Computed values

| compound | symmetry | case | method | remark | zirconium-91 principal hyperfine coupling (smallest in magnitude) [MHz] | ⁹¹Zr hyperfine interaction tensor eigenvalue of second-largest magnitude [MHz] | largest-magnitude principal value of the ⁹¹Zr hyperfine tensor [MHz] |
|---|---|---|---|---|---|---|---|
| monoclinic zirconium(IV) oxide | P2$_{1}$/c | Nb$_{Zr}$–V$_{O}$ center, charge 0, spin 1/2, on the O site with 4 Zr at a mean 2.21 Å, about C1 symmetry, nucleus: Zr with 7 O at 2.05 to 2.28 Å, 3.41 Å from the atom with the most spin | HSE06 hybrid DFT | hardly checked against measurements for such a metal; the isotropic part is numerically unsure by about 3 MHz; the isotropic part lacks core polarization | -8.18 | -9.00 | -9.82 |